First-principles data

BaY$_{3}$Pt$_{4}$ (No. 59); r²SCAN; shear modulus μ: 25 GPa; modulus of elasticity: 66 GPa
CoGe2O6 (P42/mnm); r²SCAN; shear modulus μ: 136 GPa; modulus of elasticity: 348 GPa
(102) Na$_{3}$CuSc$_{2}$In$_{2}$S$_{8}$ surface (No. 10), slab: large; the study of adsorption in HSE06+D4 (starting from r²SCAN+rVV10's structures); HSE06-D4 adsorption energy of CO: -0.59 eV
(11$\bar{2}$0) CoSc$_{2}$SbI$_{2}$ surface (No. 156), no spin; r²SCAN+rVV10; surface formation energy: 0.89 J/m^2
LaRe$_{4}$Ge$_{2}$ (No. 58); PBEsol; V/N: 17.0 Å^3/atom
Mg$_{2}$Zn$_{2}$Ta$_{2}$O$_{9}$ (No. 165); r²SCAN; magnetic moment per atom: 0.00 μB per atom
Ag$_{3}$InF$_{6}$ (No. 146); r²SCAN; ε$_{∞}$ (r2SCAN): 3.06
LiSr$_{2}$CuAs$_{2}$ (No. 59); r²SCAN+rVV10; magnetic moment per atom: 0.00 μB per atom
(110) Zn$_{32}$S$_{31}$ surface (No. 215); r²SCAN; surface formation energy: 0.51 J/m^2
(211) A15 Mo$_{3}$Ga surface; r²SCAN; surface formation energy: 2.89 J/m^2
Hf$_{2}$CS$_{2}$ (No. 164); r²SCAN; V/N: 18.6 Å^3/atom
Ba$_{3}$LaRu$_{2}$Ta$_{2}$O$_{12}$ (No. 115); r²SCAN; magnetic moment per atom: 0.05 μB per atom
KMn$_{2}$(PO$_{4}$)$_{3}$ (No. 167); r²SCAN+U; ΔE$_{f}$: -2.27 eV atom⁻¹
Nd2HfN3 (P-3m1); r²SCAN; ΔE$_{f}$: -1.71 eV atom⁻¹
Zn$_{2}$Al$_{2}$Se$_{5}$ (No. 5); HSEsol; calculated band gap: 2.97 eV
InAlS$_{2}$ (No. 186); r²SCAN+rVV10; shear modulus μ: 20 GPa; modulus of elasticity: 51 GPa